First-principles data

| Formula | Space group | Functional | Remark | Average electron effective mass [m_0] |
|---|---|---|---|---|
| ordered Al₀.₅Sc₀.₂₅Ga₀.₂₅N | R3m, rhombohedral | PBEsol | - | 0.52 |
| ordered In₀.₂₅Al₀.₇₅P₀.₅Sb₀.₅ | P-4m2, tetragonal | PBEsol | - | 0.23 |
| Ca₂MgAsClI₂ | Pm, monoclinic | r²SCAN | - | 0.38 |
| Bi4TeSO12 | C222 | rMS-RPBEl | doubtful | 0.71 |
| Cs3CuF6 | P-1 | LDA+U | doubtful | 2.27 |
| In3Ga2P2As3 | C2 | r²SCAN+D3(BJ)+SOC | - | 0.06 |
| sodium lithium arsenide NaLi₂As | Fm-3m, cubic | MS2 | - | 0.30 |
| CaZn₅S₄Se₂ | P3m1, trigonal | HSE06 | - | 0.21 |
| ordered PbS₀.₂₅Se₀.₂₅Te₀.₅ | R-3m, rhombohedral | PBEsol | - | 0.12 |
| LiYRhAs | F-43m | PBEsol | - | 0.42 |
| Mg2TaN3 | C2/c | optB88-vdW | - | 0.63 |
| sodium lanthanum bismuth sulfide Na₂LaBiS₄ | P2/m, monoclinic | LDA | doubtful | 0.38 |
| ordered Rb₀.₅Na₀.₂₅Li₀.₂₅Br | P4mm, tetragonal | PBEsol | - | 0.38 |
| Sr6SnS8 | Fm-3m | HSE06 | - | 0.39 |
| radium strontium sulfide Ra₃SrS₄ | Cmmm, orthorhombic | LDA | doubtful | 0.43 |
| magnesium cadmium vanadium oxide MgCdVO₄ | Cm, monoclinic | OFR2 | doubtful | 1.51 |